Simulation summary

We ran r2SCAN and r2SCAN+rVV10 on KLaGeS4 (No. 4) and found that its RI for light linearly polarised in the direction θ = 3° (from z), φ = 0° (from x) is 1.960, its n (E ∥ b) is 2.192 and its RI for light linearly polarised in the direction θ = 87° (from z), φ = 180° (from x) is 2.232.
We ran r²SCAN on Y 3d in Y3ScO6 (No. 206) (reference: yttrium, in space group 194) and found that its binding energy below the valence band edge is 154.42 eV, its ΔBE is -1.38 eV, its initial-state contribution to the binding energy shift is -3.80 eV and its relaxation contribution to the binding energy shift is 2.43 eV.